First-principles data

compound	space group	system	functional	remark	cleavage energy Ecl [J m⁻²]
InGa5Te6	Cm, monoclinic	sheet, 2 layers	rev-vdW-DF2	-	0.28
NbSnS2Se2	P2/m, monoclinic	sheet, 2 layers	LDA	doubtful: the cells may differ in a second way, such as a distortion that only some of them made, so their differences needn't come from the stated change	0.32
hexagonal ZIS	P6_3mc, hexagonal	sheet, 2 layers	r2SCAN+D3(BJ)-ATM	-	0.60
MoSSe	P3m1, trigonal	sheet, 2 layers	rVV10	-	0.48
Pd2TeSe3	P2_1, monoclinic	sheet, 1 layer	rev-vdW-DF2	-	0.48
titanium trisulfide (TiS3)	P2_1/m, monoclinic	sheet, 3 layers	rVV10	-	0.43
MoO3-II	P21/m	sheet, 2 layers	rev-vdW-DF2	-	0.28
antimony triselenide (Sb2Se3)	Pnma, orthorhombic	sheet, 2 layers	PBE+D3(BJ)	-	0.56
HfZrS4	C2/m, monoclinic	sheet, 2 layers	r2SCAN+D3(BJ)	-	0.35
antimony oxybromide (SbOBr)	P4/nmm, tetragonal	sheet, 2 layers	PBE+D3(BJ)	-	0.31
HfSSe	P3m1, trigonal	sheet, 5 layers	MACE-MPA-0+D3(BJ) (machine-learned potential)	-	0.44
ScPd5I2	I4/mmm, tetragonal	sheet, 2 layers	PBE+D3(BJ)	-	0.62